| Crystal | Space group | System | Theory | Computed band gap [eV] |
|---|---|---|---|---|
| B2NP | P3m1 | -1.5% biaxial strain in the (11-20) plane | HSE06 hybrid DFT | 1.03 |